First-principles data

Calculations on Li2Sc2Ti3RuO12 (P1) with SevenNet-l3i5 (machine-learned potential) (remark: doubtful: the cell and its end members may not have kept one structure) yield a formation energy referenced to the Pmc21 phases of LiScTi₂O₆ and LiScRu₂O₆ of 14.49 meV/atom.